When Na3Br2Cl (space group Cmcm) is calculated with PBEsol, the energy of formation is -1.71 eV/atom. When LiAgGa2Se4 (lithium silver gallium selenide) (space group I-42m) is calculated with PBEsol, the lowest optical phonon at the zone centre (negative if imaginary) is 47.87 cm⁻¹. When Zn2HgGe3As6 (space group C2) is calculated with WC, the density of states within about 0.4 eV of the Fermi level is 0.148 states/eV per atom. When SrCaO2 (strontium calcium oxide) (space group R-3m) (under biaxial strain of -1.5% in the (11-20) plane) is calculated with HSE06, the theoretical band gap is 4.87 eV.